First-principles data

Stillinger-Weber (force field) predicts that trigonal Zn₂Cd₄SSe₅ [P3m1, #156] (biaxial ε∥ = -1%, (0001) plane) has a volume of 25 Å^3/atom.
GGA-PBE predicts that hexagonal InZn [P-6m2, #187] has a volume of 22 Å^3/atom.